DFT results

When FeNiO₂ (P3m1, No. 156) is calculated with GGA-PBE (remark: doubtful), the total magnetic moment per atom is 1.33 μ_B/atom. We ran PBE+U on CoCr₂O₅ (P2₁, No. 4) and found that its total magnetic moment per atom is 0.00 μ_B/atom. We ran GGA-PBEsol on SmCo₂Al₃ (P6/mmm, No. 191) (ε_biax = +1% in the (0001) plane) and found that its total magnetic moment per atom is 1.03 μ_B/atom. When Fe2Pt3Ni3 (P4mm) (-2% uniaxial strain along [001]) is calculated with AM05, the total magnetic moment per atom is 1.13 μ_B/atom. When spinel CoCr₂O₄ is calculated with PBE+U, the total magnetic moment per atom is 0.43 μ_B/atom. In experiments on it, the saturation moment per atom is 0.0257 μB (spinel, 4 K). When MoFe₂B₄ (Immm, No. 71) (under uniaxial strain of -0.75% in the [001] direction) is calculated with GGA-PBEsol, the total magnetic moment per atom is 0.19 μ_B/atom. We ran GGA-PBE on In₂MnFeO₆ (R3, No. 146) (constrained to the Bi₂MnFeO₆ lattice) and found that its total magnetic moment per atom is 0.75 μ_B/atom. When Mn₂P (P-62m, No. 189) (ferromagnetic) is calculated with AM05, the total magnetic moment per atom is 1.15 μ_B/atom.